{"formula": "SnCN₂", "sg": "P6₃/mmc", "xc": "WC", "density of states within about 0.2 eV of the Fermi energy [states/eV per atom]": 0.044}
{"formula": "PdCu₂Te₆", "sg": "P3̄1m", "case": "+1.5% biaxial strain parallel to (0001)", "xc": "GGA-PBEsol", "density of states within about 0.2 eV of the Fermi energy [states/eV per atom]": 0.516, "strain energy per atom [meV atom⁻¹]": 3.367, "average in-plane stress (tensile positive) [GPa]": 1.597}
{"formula": "Sr₂IrPtGa₄", "sg": "Amm2", "xc": "optB88-vdW", "density of states within about 0.2 eV of the Fermi energy [states/eV per atom]": 0.452}
{"formula": "Sc₄CdCu₂Zn", "sg": "R3̄m", "xc": "r²SCAN+SOC", "density of states within about 0.2 eV of the Fermi energy [states/eV per atom]": 0.714}
{"formula": "Nb₂Ni", "sg": "I4/mcm", "xc": "DFT-LDA", "density of states within about 0.2 eV of the Fermi energy [states/eV per atom]": 1.218}
{"formula": "RuCu₅", "sg": "Cmmm", "case": "P = 5 GPa", "xc": "HSE06 hybrid DFT", "density of states within about 0.2 eV of the Fermi energy [states/eV per atom]": 0.391}
{"formula": "ScGa", "sg": "Pnma", "xc": "r2SCAN meta-GGA", "density of states within about 0.2 eV of the Fermi energy [states/eV per atom]": 0.712, "G_Hill [GPa]": 56.00, "polycrystalline Young's modulus (Hill) [GPa]": 137.7, "νH": 0.229, "longitudinal sound speed in the polycrystalline material [km s⁻¹]": 5.763, "S-wave velocity of the polycrystalline material [km s⁻¹]": 3.415}
{"formula": "Heusler-type trimanganese silicide", "case": "+1% strain along the [111] axis, no transverse cell relaxation", "xc": "GGA-PBEsol", "remark": "doubtful", "density of states within about 0.2 eV of the Fermi energy [states/eV per atom]": 0.958, "average Fermi velocity [10⁵ m/s]": 1.798, "DOS spin polarization near EF [%]": 76.25, "maximum local spin moment [μ_B]": 2.296, "magnetocrystalline anisotropy energy (positive for an easy axis) [meV atom⁻¹]": -0.003, "MCA energy density (+ easy axis, − easy plane) [MJ/m³]": -0.040, "experiment": "unstrained Mn3Si (DO3, Fm-3m): ordered moment = 1.7 μB (for Mn, B site, neutron diffraction)"}
{"formula": "Nb3VCo2Si4", "sg": "C2", "xc": "r2SCAN meta-GGA", "density of states within about 0.2 eV of the Fermi energy [states/eV per atom]": 0.640, "G_Hill [GPa]": 132.5, "polycrystalline Young's modulus (Hill) [GPa]": 330.6, "νH": 0.247, "longitudinal sound speed in the polycrystalline material [km s⁻¹]": 7.613, "S-wave velocity of the polycrystalline material [km s⁻¹]": 4.412}
{"formula": "InAlPBi", "sg": "P3m1", "xc": "revTPSS", "density of states within about 0.2 eV of the Fermi energy [states/eV per atom]": 0.284, "average Fermi velocity [10⁵ m/s]": 3.931}
{"formula": "LaPtGa₃", "sg": "I4mm", "xc": "SCAN", "density of states within about 0.2 eV of the Fermi energy [states/eV per atom]": 0.433}
{"formula": "Nb₃Mn", "sg": "P4/nmm", "xc": "MGGAC", "remark": "not the ground state", "density of states within about 0.2 eV of the Fermi energy [states/eV per atom]": 1.183, "DOS spin polarization near EF [%]": -9.65, "maximum local spin moment [μ_B]": 3.662}
{"formula": "Y₄Sb₃S", "sg": "Pmm2", "case": "with the lattice vectors of Y₄Sb₃Se", "xc": "BEEF-vdW", "density of states within about 0.2 eV of the Fermi energy [states/eV per atom]": 0.368}
{"formula": "Mo₂TaS₆", "sg": "C2/m", "xc": "DFT-LDA", "density of states within about 0.2 eV of the Fermi energy [states/eV per atom]": 0.229}
{"formula": "Ti₃CrB₄", "sg": "R3̄m", "case": "with the lattice vectors of Ti₃CrC₄", "xc": "GGA-PBEsol", "density of states within about 0.2 eV of the Fermi energy [states/eV per atom]": 0.337}
{"formula": "In₅Sn₃", "sg": "P4/mmm", "xc": "optB88-vdW", "remark": "doubtful", "density of states within about 0.2 eV of the Fermi energy [states/eV per atom]": 0.478}